| Compound | Space group | System | measured | Theory | Remark | Result |
|---|---|---|---|---|---|---|
| SrGa2Al | Pnma, orthorhombic | (001) surface plane, film 17.2 angstroms in thickness | - | PET-MAD-S 1.6 (machine-learned potential) | - | specific surface energy 0.91 J m-2 |
| HfRuPdGa | I-4m2, tetragonal | - | - | N12 | - | DOS near EF (about ±0.4 eV) 0.339 states/eV per atom |
| Nb4WSi3 | I4/mcm, tetragonal | - | - | PET-OMat-S (machine-learned potential) | - | C44 72.93 GPa; ν (Hill average) 0.281; speed of sound (longitudinal, polycrystalline) 6.301 km/s; transverse sound velocity vt of the polycrystalline aggregate 3.479 km/s; ΘD (elastic) 459.0 K |
| ordered GeS0.125Se0.75Te0.125 | P1, triclinic | neutral lithium interstitial, pure-element reservoirs, 32-atom supercell | - | optB88-vdW | doubtful: it includes the strain energy of another functional's geometry | E_form 0.47 eV |
| BaAu2Al3 | C2/m, monoclinic | (110) surface plane, film 4.2 angstroms in thickness | - | PBEsol | - | electron work function 2.70 eV |
| Co2Pd | P-62m | (10-10) surface, 11.7 Å film | - | HSEsol | doubtful: it includes the strain energy of another functional's geometry | specific surface energy 1.54 J m-2 |
| ordered Hf0.5Ti1.5Pd | P4mm, tetragonal | (110) surface plane, film 4.4 angstroms in thickness | - | r2SCAN | - | average nearest-neighbor distance 2.610 Å; separation of the film's two opposite outermost atomic planes 2.788 Å; smallest interatomic separation 2.556 Å |
| InTe (indium(II) telluride) | I4/mcm, tetragonal | yttrium incorporated on the indium sublattice (4-fold site), site fraction 1/16 | - | LDA | - | substitution energy E_sub -2.16 eV |
| AlPS4 (aluminium thiophosphate) | C2/m, monoclinic | nanosheet, 3-layer | - | HSE06+D3 | - | ionisation energy 6.81 eV |
| MoMn2Al | Fm-3m | neutral Mo vacancy, 32-atom cell | - | r2SCAN | doubtful | DOS near EF (about ±0.4 eV) 0.558 states/eV per atom; spin polarization P close to the Fermi level 1.66 %; total magnetization of the cell 46.91 Bohr magnetons; largest on-site spin moment 3.687 Bohr magnetons |
| CaAgSb | Pnma, orthorhombic | - | - | HSE06 | - | calculated VBM–CBM gap 0.46 eV |
| Sr2MgPoO6 | C2/m | Br substituting for Po, 1 in 4 | - | vdW-DF2 | doubtful: it includes the strain energy of another functional's geometry | substitution energy E_sub 4.98 eV |
| fluorite calcium difluoride | - | (311) surface plane, film 9.8 angstroms in thickness | bulk CaF2 (Fm-3m): band gap 12.0 eV (298 K) | HSE06 | - | calculated VBM–CBM gap 7.71 eV |
| LaIrAl6 | P4/mmm, tetragonal | yttrium incorporated on the lanthanum sublattice, site fraction 1/4 | - | HISS | - | DOS near EF (about ±0.4 eV) 0.252 states/eV per atom |
| Ca2MnO4 (dicalcium manganate) | - | (010) thin film, thickness t ≈ 14 Å (ordered-cell indices), Pb substitution at the outermost Ca sites | - | HSE06 | - | ionisation energy 5.77 eV |
| BaUSi2O8 | Cmcm, orthorhombic | neutral silicon self-interstitial, supercell of 24 atoms | - | DD-r²SCANH | doubtful | calculated largest eigenvalue gap in the neighborhood of the Fermi level 2.935 eV; total magnetization of the cell 2 Bohr magnetons |
| MnCo3Ni6 | P21/m | - | - | r2SCAN | - | heat of formation -0.06 eV atom⁻¹ |
| TiSTe | R-3m, rhombohedral | - | - | MS-PBEl | doubtful: it includes the strain energy of another functional's geometry | heat of formation -1.04 eV atom⁻¹ |
| Rb2TeCl4I2 | I4/m, tetragonal | - | - | PET-MAD-S 1.6 (machine-learned potential) | - | heat of formation -1.34 eV atom⁻¹ |
| LaRuSn | - | (001) thin film, thickness t ≈ 10 Å (ordered-cell indices), Lu substitution at the outermost La sites | - | PBEsol | - | electron work function 3.37 eV |
| Hg2Zn2SeTe3 | Pm | P substituting for Se (site 1 of 2), 1 in 4 | - | LDA | - | calculated ε(lowest unoccupied) − ε(highest occupied) 0.000 eV |
| Ga3As2Sb | P-4m2, tetragonal | neutral arsenic vacancy (site 3 of 3), supercell of 24 atoms | - | OFR2 | - | calculated ε(lowest unoccupied) − ε(highest occupied) 0.000 eV |
| Ir2AuZn4 | Cmmm, orthorhombic | neutral gold vacancy, supercell of 28 atoms | - | r2SCAN | - | DOS near EF (about ±0.4 eV) 0.299 states/eV per atom |
| ordered CdSn0.5Si0.5As2 | I-42m, tetragonal | - | - | PBEsol | - | DOS near EF (about ±0.4 eV) 0.156 states/eV per atom |
| LaYPd4Al2 | P-6m2, hexagonal | - | - | r2SCAN | - | DOS near EF (about ±0.4 eV) 0.523 states/eV per atom |
| HfNbN2 | Pbcm, orthorhombic | (110) surface plane, film 8.0 angstroms in thickness | - | r2SCAN | - | electron work function 3.61 eV |
| CaAuCuGe2 | I-4m2, tetragonal | (100) surface plane, film 6.3 angstroms in thickness | - | r2SCAN | - | specific surface energy 1.00 J m-2 |
| MgPd3Au12 | P4/mmm, tetragonal | zinc incorporated on the palladium sublattice (site 2 of 2), site fraction 1/6 | - | r2SCAN | - | lattice parameter a 4.084 Å; lattice constant c 16.21 Å; average bond length at the dopant site (12 nearest neighbors) 2.868 Å; ΔV/V (per-atom volumes) -0.133 % |
| ZrNbSe2Te2 | P2/m, monoclinic | antimony incorporated on the tellurium sublattice, site fraction 1/8 | - | HSE06+D3(BJ) | doubtful: the cells may differ in a second way, such as a distortion that only some of them made, so their differences needn't come from the stated change | DOS near EF (about ±0.4 eV) 0.349 states/eV per atom |
| Rb2ThSnS4 | P2/m, monoclinic | - | - | HISS | - | calculated largest eigenvalue gap in the neighborhood of the Fermi level 2.176 eV; calculated ε(lowest unoccupied) − ε(highest occupied) 2.176 eV |
| L11 PtCu | R-3m | - | a = 2.7, c = 12.9 Å (L1_1 (rhombohedral, ordered)) | PBEsol | - | lattice parameter a 2.703 Å; lattice constant c 12.66 Å |
| HfVMo14 | Cmmm, orthorhombic | neutral molybdenum vacancy (site 6 of 6), pure-element reservoirs, 32-atom supercell | - | mBEEF | doubtful: it includes the strain energy of another functional's geometry | E_form 3.34 eV |